Computed values

orthorhombic bismuth sulfide / r2SCAN+rVV10 / enthalpy of formation: -0.45 eV atom⁻¹; vs measured: formation enthalpy = -143.1 kJ/mol (bismuthinite)
ScNiSi [Pnma] / r²SCAN / enthalpy of formation: -0.91 eV atom⁻¹
RbAlGe2Te6 [P1] / r2SCAN+rVV10 / enthalpy of formation: -0.42 eV atom⁻¹
ordered Cd0.75Zn0.25Al2Te4 [P-4] / r2SCAN+rVV10 / enthalpy of formation: -0.55 eV atom⁻¹
Cs2Na3(CN2)2(N3) [Fmm2] / PBEsol / enthalpy of formation: -0.36 eV atom⁻¹
CdReCO6 [P-1] / r²SCAN / enthalpy of formation: -1.53 eV atom⁻¹
NaGa3 [I-4m2] / r²SCAN / enthalpy of formation: -0.12 eV atom⁻¹
Rb2PoO3 [P2_1/c] / r²SCAN / enthalpy of formation: -1.45 eV atom⁻¹
thorium tungstate [I-4] / r²SCAN / enthalpy of formation: -2.78 eV atom⁻¹; vs measured: ThW2O8 (phase not stated): formation enthalpy = -710.8 kcal/mol, or -2.802 eV/atom
orthorhombic potassium thioantimonate / r2SCAN+rVV10 / enthalpy of formation: -1.08 eV atom⁻¹
Y2Pd2In [P4/mbm] / r²SCAN / enthalpy of formation: -0.92 eV atom⁻¹
Mn3GeS4 [Pm-3m] / r2SCAN+rVV10 / enthalpy of formation: -0.85 eV atom⁻¹
GeF3 [P21] / r²SCAN / enthalpy of formation: -2.43 eV atom⁻¹
CaPdIn [P-62m] / r²SCAN / enthalpy of formation: -0.75 eV atom⁻¹
RuCu2AlSi [P4/mmm] / r²SCAN / enthalpy of formation: -0.35 eV atom⁻¹
LaPdSnH2 [P6_3/mmc] / r2SCAN+rVV10 / enthalpy of formation: -0.73 eV atom⁻¹
ordered PbZr0.5Ti0.5O3 [R3] / HSE06 / enthalpy of formation: -2.45 eV atom⁻¹
Zr3P2Te [R-3m] / PBEsol / enthalpy of formation: -1.34 eV atom⁻¹
K2SnTe2 [Immm] / r2SCAN+rVV10 / enthalpy of formation: -0.72 eV atom⁻¹
Sc2CuAl3 [R-3m] / PBEsol / enthalpy of formation: -0.49 eV atom⁻¹
CsInH4 [I-42m] / r2SCAN+rVV10 / enthalpy of formation: -0.12 eV atom⁻¹
NaZnNbO4 [P3] / r²SCAN / enthalpy of formation: -2.36 eV atom⁻¹
delafossite copper gallium oxide [R-3m] / r2SCAN+rVV10 / enthalpy of formation: -1.55 eV atom⁻¹
LiSr2PdH5 [Pmmm] / r²SCAN / enthalpy of formation: -0.57 eV atom⁻¹